Calculated properties

When C1 Hf1 N5 Nb5 in P4mm is calculated with PET-OMat-S (machine-learned potential), the wavenumber of the lowest-lying optical phonon at the Brillouin zone centre (negative if imaginary) is 27.79 cm⁻¹.
We ran PET-MAD-S 1.6 (machine-learned potential) on Mo1 N3 W2 in P$\bar{6}$m2 ((0001) biaxial strain, ε = +1%) and found that its wavenumber of the lowest-lying optical phonon at the Brillouin zone centre (negative if imaginary) is 61.62 cm⁻¹.
When Co3 Pt1 Si4 in R3 is calculated with PET-OMat-S (machine-learned potential), the wavenumber of the lowest-lying optical phonon at the Brillouin zone centre (negative if imaginary) is 100.0 cm⁻¹.
When C2 Hf1 Sc1 in R$\bar{3}$m is calculated with SevenNet-0 (machine-learned potential), the wavenumber of the lowest-lying optical phonon at the Brillouin zone centre (negative if imaginary) is 173.1 cm⁻¹.
We ran DFT-PBEsol on Mo1 Sn2 in P6$_2$22 ((0001) biaxial strain, ε = +0.8%) and found that its wavenumber of the lowest-lying optical phonon at the Brillouin zone centre (negative if imaginary) is 83.53 cm⁻¹.
When Bi in P4/nmm (at 4.5 GPa) is calculated with DFT (LDA), the wavenumber of the lowest-lying optical phonon at the Brillouin zone centre (negative if imaginary) is 26.46 cm⁻¹.
When Cd1 O4 Zn3 in I$\bar{4}$2m is calculated with DFT-PBEsol, the wavenumber of the lowest-lying optical phonon at the Brillouin zone centre (negative if imaginary) is 101.9 cm⁻¹.
When Al2 Mo1 in I4/mmm is calculated with revPBE, the wavenumber of the lowest-lying optical phonon at the Brillouin zone centre (negative if imaginary) is 236.7 cm⁻¹.
When Co2 Fe1 Ni3 in P2/m is calculated with MACE-MPA-0 (machine-learned potential), the wavenumber of the lowest-lying optical phonon at the Brillouin zone centre (negative if imaginary) is 119.9 cm⁻¹.
We ran PW91 on Hg1 S2 Zn1 in P3m1 (+1.6% uniaxial strain parallel to [0001]) and found that its wavenumber of the lowest-lying optical phonon at the Brillouin zone centre (negative if imaginary) is 37.91 cm⁻¹.
We ran DFT (LDA) on rutile-type ZrO2 in P42/mnm and found that its wavenumber of the lowest-lying optical phonon at the Brillouin zone centre (negative if imaginary) is 106.3 cm⁻¹, its direction-averaged optical dielectric constant is 5.147, its orientationally averaged refractive index in the long-wavelength limit is 2.269 and its birefringence (n$_e$ − n$_o$) is 0.138. Experimentally, ZrO2 (baddeleyite, P21/c) has a size of the birefringence of 0.07 (single crystal, at 589 nm). Experimentally, ZrO2 (phase not stated) has an electronic permittivity of 4.8 (from refractive index squared) and a refractive index of 2.2 (at 633 nm).
We ran DFT (LDA) on 3R-molybdenum(IV) selenide (biaxially strained by -3% in the (0001) plane, cell otherwise fixed) and found that its wavenumber of the lowest-lying optical phonon at the Brillouin zone centre (negative if imaginary) is 176.0 cm⁻¹.
We ran PET-OMat-S (machine-learned potential) on CrTiTaN3 in P3m1 and found that its wavenumber of the lowest-lying optical phonon at the Brillouin zone centre (negative if imaginary) is 68.19 cm⁻¹.
We ran DFT-PBEsol on Si1 Sn1 in Fmmm and found that its wavenumber of the lowest-lying optical phonon at the Brillouin zone centre (negative if imaginary) is 66.18 cm⁻¹.
When sinoite (disilicon dinitride oxide) is calculated with DFT (LDA), the wavenumber of the lowest-lying optical phonon at the Brillouin zone centre (negative if imaginary) is 199.8 cm⁻¹.
When O1 Pt1 S1 in P4/nmm is calculated with DFT-PBEsol, the wavenumber of the lowest-lying optical phonon at the Brillouin zone centre (negative if imaginary) is -358.6 cm⁻¹.
We ran PBE+D3(BJ) on Al4 Sr1 in I4/mmm and found that its wavenumber of the lowest-lying optical phonon at the Brillouin zone centre (negative if imaginary) is 67.10 cm⁻¹.
When C4 Nb1 Ta1 V1 Zr1 in R3m is calculated with DFT-PBEsol, the wavenumber of the lowest-lying optical phonon at the Brillouin zone centre (negative if imaginary) is 113.2 cm⁻¹.
We ran DFT-PBEsol on hafnium titanate in Cmmm (remark: doubtful) and found that its wavenumber of the lowest-lying optical phonon at the Brillouin zone centre (negative if imaginary) is -152.3 cm⁻¹.
We ran PET-MAD-S 1.6 (machine-learned potential) on C1 N1 Nb1 Ti1 in Cm and found that its wavenumber of the lowest-lying optical phonon at the Brillouin zone centre (negative if imaginary) is 133.4 cm⁻¹.
We ran MACE-MPA-0 (machine-learned potential) on Ag2 S3 Sb2 Te3 in Cm (remark: doubtful: it relaxed to a cell whose proportions differ from the given one's by over 8%) and found that its wavenumber of the lowest-lying optical phonon at the Brillouin zone centre (negative if imaginary) is -38.79 cm⁻¹.
We ran GFN1-xTB (tight binding) on Al2 As1 P1 in Cm and found that its wavenumber of the lowest-lying optical phonon at the Brillouin zone centre (negative if imaginary) is 58.02 cm⁻¹.
We ran PBE+D4 on β-InSe in P63/mmc (at 1 GPa) and found that its wavenumber of the lowest-lying optical phonon at the Brillouin zone centre (negative if imaginary) is 17.58 cm⁻¹.
When Pd1 Rh1 in P4/mmm (-3.6% uniaxial strain parallel to [110]) is calculated with DFT-PBEsol, the wavenumber of the lowest-lying optical phonon at the Brillouin zone centre (negative if imaginary) is 153.4 cm⁻¹.